DFT results

PET-OMat-S (machine-learned potential) predicts that Cd₅Mg₂S₇ [No. 160] has an energy of formation of -0.86 eV/atom.